Calculated properties

Compound, System, Theory, Remark, Result
reaction Al(iPr-amd)Cl* → AlCl* + iPr-amd* on Al/Cu-terminated θ-CuAl2(101), "iPr-amd: N,N'-diisopropylacetamidinate", rev-vdW-DF2, -, "Al-N separation at the saddle point for the dissociating bond 3.33 Å; imaginary frequency of the transition state (magnitude, rigid slab) 21 1/cm; q_ads(TS), net Bader charge -0.51 e; change in forward activation energy on including zero-point energy -0.03 eV"
the reaction Al(N(CH3)2)(hfac)* → Al(hfac)* + N(CH3)2* on Al/Cu-terminated η2-CuAl(001) (axes b < c < a), hfac: hexafluoroacetylacetonate, rev-vdW-DF2, the saddle has no imaginary mode on a rigid slab, "Al-N separation at the saddle point for the dissociating bond 3.41 Å; q_ads(TS), net Bader charge -2.19 e; change in forward activation energy on including zero-point energy -0.08 eV"
the reaction Al(N(CH3)2)(Cp)* → Al(Cp)* + N(CH3)2* on Al-terminated Ni2Al3(10-11), -, rev-vdW-DF2, -, "Al-N separation at the saddle point for the dissociating bond 3.16 Å; imaginary frequency of the transition state (magnitude, rigid slab) 57 1/cm; q_ads(TS), net Bader charge -0.87 e; change in forward activation energy on including zero-point energy 0.02 eV"
reaction Al(N(CH3)2)(Me-amd)* → Al(Me-amd)* + N(CH3)2* on Al-terminated NiAl(100), "Me-amd: N,N'-dimethylacetamidinate", rev-vdW-DF2, -, "Al-N separation at the saddle point for the dissociating bond 2.52 Å; imaginary frequency of the transition state (magnitude, rigid slab) 75 1/cm; change in forward activation energy on including zero-point energy -0.08 eV"